At the r2SCAN + T-matrix and Boltzmann transport level, the Sn(Si) defect in 3C-SiC (space group F-43m, cubic) (with 1 × 10²⁰ cm⁻³ of charge-neutral defects) (remark: this method missed its lab check; may not be converged in the phonon mesh) shows a lattice thermal conductivity at 300 K (with only the defect's mass change) of 210 W/(m K) and a lattice thermal conductivity at 300 K (with only the defect's force-constant change) of 395 W/(m K).